When O substituting for As in B3 AlAs (q = -1, O displaced from the lattice site after relaxation) is calculated with PBEsol, the on-site force constant of O (softest direction) is 3.6 eV/Å², the on-site force constant of O (intermediate direction) is 8.4 eV/Å² and the on-site force constant of O (stiffest direction) is 16.4 eV/Å². We ran HSE06 on O substituting for N in wurtzite AlN in P6₃mc (defect charge of +1) and found that its on-site force constant of O (softest direction) is 12.8 eV/Å², its on-site force constant of O (intermediate direction) is 13.1 eV/Å² and its on-site force constant of O (stiffest direction) is 13.1 eV/Å².